A vacancy of Y next to interstitial H in cubic Y2O3 (Ia-3) (charge -2, on the Y site with 6 O at 2.25 to 2.33 Å, atom: Y with 6 O at 2.15 to 2.39 Å, 3.4 Å from the defect) was studied in HSE06 ΔSCF on r2SCAN geometries (remark: such values missed their lab check, which had only other elements), where its Y 3d BE shift referenced to the same crystallographic site in the pristine host equals -0.93 eV and its Y 3d BE shift referenced to the mean over Y sites in the pristine host equals -0.85 eV.